Computed values

Formula, Space group, Method, Result
Ni2AgSn, Fm-3m, WC, density of states at the Fermi level 0.581 states/eV per atom; mean Fermi velocity 6.078 10⁵ m/s
KZnVF7, Cmcm, PBE+U, energy of formation -2.92 eV/atom